At the r2SCAN meta-GGA level, an interstitial Cr atom (Cr_i) in orthorhombic Si2CN4 (silicon carbodiimide nitride) (#41) shows a Bader charge of the Cr atom in charge state -4 of 1.33 e.